Crystal	Space group	System	Method	Remark	Result
MgCeSn	I4/mmm	-	GGA-PBEsol	without LO-TO splitting	highest zone-center phonon 242 cm⁻¹
GaBP₂	P3m1	-3% biaxial strain in the (0001) plane	DFT-LDA	-	energy relative to the unstrained cell 23.80 meV/atom; mean in-plane stress, positive in tension -8.732 GPa